First-principles data

Crystal; Case; Functional; Remark; Transition-state destabilization relative to the clean surface, both energies referenced to the gas (positive = less stable) [eV]
bond-breaking step N₂O* → N₂* + oxygen adatom on ruthenium (0001) with a preadsorbed CH₂CHCH₂ density of 2.9 nm⁻²; simulation cell of 1.02 nm² in the surface plane; RPBE//rev-vdW-DF2; the clean surface's value is doubtful; 0.03